Calculated properties

β-Si3N4(0001) with 6.0 NH2 and 6.0 NH per nm², band of the bend of NH bonded to two Si (2 modes per cell) at the reacting site before the step Mo(CO)6 → Mo(CO)5* + CO, 1.5 nm² cell by r²SCAN+rVV10 (remark: such values missed their lab check in r2SCAN+rVV10) -> lower end of the band's harmonic frequency range 1207 cm^-1, maximum harmonic wavenumber among the band's modes 1221 cm^-1, band position in the harmonic approximation with the electric vector perpendicular to the surface 1221 cm^-1, harmonic IR band position for light polarized parallel to the surface 1211 cm^-1
Si(001)-(2×1) surface terminated with hydrogen except at the reaction site, band of the antisymmetric Si-H stretch of SiH3 bonded to Ge (4 modes per cell) at the reacting site after the step Si2H6(g) → SiH3* + SiH3* (at the two atoms of one dimer (bare Ge and bare Ge)), 2.4 nm² cell by r²SCAN+rVV10 (remark: the product may have lower forms) -> lower end of the band's harmonic frequency range 2214 cm^-1, maximum harmonic wavenumber among the band's modes 2221 cm^-1
amorphous SiO2 surface carrying 4.1 × 10¹⁴ OH/cm², band of the antisymmetric deformation of CH3 bonded to C (mixed with the scissor of CH2 bonded to C and N; antisymmetric deformation of CH3 bonded to N; 6 modes per cell) at the reacting site after the step O-H* + Hf(NEtMe)4 → O-Hf(NEtMe)3* + HNEtMe, 1.5 nm² cell by r²SCAN+rVV10 (remark: such values missed their lab check in r2SCAN+rVV10; one small patch, and a learned potential made the glass; the product may have lower forms) -> lower end of the band's harmonic frequency range 1473 cm^-1, maximum harmonic wavenumber among the band's modes 1490 cm^-1